First-principles data

We ran r2SCAN on the NdMgSn(101) surface (I4/mmm) (half a layer of Mg termination above Nd) and found that its specific surface energy is 1.25 J/m².
We ran r2SCAN on the (010) surface of Zn2SiO4 (Pbca) (ending in O over Zn) and found that its specific surface energy is 1.14 J/m².
We ran r2SCAN on the wurtzite AlN(10-10) surface (AlN termination above AlN) and found that its specific surface energy is 2.42 J/m².
When the Ti2Ir(001) surface (I4/mmm) (Ti termination above Ir) is calculated with r2SCAN, the specific surface energy is 2.79 J/m².
We ran r2SCAN on the Na2BaMg(PO4)2(01-12) surface (P-3) (O termination above NaO) and found that its specific surface energy is 0.76 J/m².
We ran r2SCAN on the Rh2CrSn(112) surface (I4/mmm) (Rh2CrSn termination above Rh2CrSn) and found that its specific surface energy is 1.60 J/m².
When the α-Hf2O(PO4)2(10-1) surface (HfO3 termination above O) is calculated with r2SCAN, the specific surface energy is 0.58 J/m².
When the Sr2RhO4(103) surface (I4_1/acd) (SrO (out of Sr2RhO2) termination above O, SrRhO (out of Sr2RhO2), O, O, Sr2RhO2, O, O, Sr2RhO2 and O) is calculated with r2SCAN, the specific surface energy is 1.26 J/m².
We ran r2SCAN on the (021) surface of CsUVO6 (P21/c) (ending in O (out of CsUV2O9) over CsUV2O8 (out of CsUV2O9) and O) and found that its specific surface energy is 0.54 J/m².
When the (100) surface of cubic Laves phase LaAl2 (Fd-3m) (ending in half a plane of Al over La) is calculated with r2SCAN, the specific surface energy is 1.24 J/m².
We ran r2SCAN on the Co3Ge4(010) surface (C2/m) (Co3Ge4 termination above Co3Ge4) and found that its specific surface energy is 1.50 J/m².
We ran r2SCAN on the K2Mg2Si2O7(10-10) surface (P-31m) (KMg termination above 2 O) and found that its specific surface energy is 0.83 J/m².
We ran r2SCAN on the (10-10) surface of ZnMoN2 (P63mc) (ending in ZnMoN2 over ZnMoN2) and found that its specific surface energy is 2.60 J/m².
When the MoP2(100) surface (Cmc2_1) (half a layer of MoP2 termination above MoP2) is calculated with r2SCAN, the specific surface energy is 2.10 J/m².
When the Ho3PON4(100) surface (I4/mcm) (Ho termination above 2 N) is calculated with r2SCAN (remark: The ionisation energy lies outside the usual range, so it may be wrong), the specific surface energy is 1.91 J/m².
We ran r2SCAN on the SrIr2Ge2(001) surface (I4/mmm) (half a layer of Sr termination above Ge) and found that its specific surface energy is 0.95 J/m².